compound & symmetry & system & functional & substitution energy [eV] \\
\hline
wurtzite-derived magnesium germanium nitride & - & N-site As (site 2 of 2), 1 of 16 replaced & DFT-PBEsol & 2.73 \\
Cu2InMnSe4 & I-42m & Co substituting for Mn, 1 in 4 & DFT-PBEsol & 0.68 \\